Computed values

| formula | symmetry | functional | result |
|---|---|---|---|
| Ti3C | P63/mmc | r2SCAN | formation energy -0.51 eV/atom |
| Pd7RhSe8 | P-4 | r2SCAN | net magnetic moment μ 0.00 Bohr magnetons per atom |